- gaseous dmbd, name: 2,3-dimethyl-1,3-butadiene: ωB97X-D3(BJ) Hirshfeld group charge of each CH₂ -0.02 e, Hirshfeld charge on each C atom that bears no H -0.01 e, Hirshfeld group charge of each CH₃ 0.03 e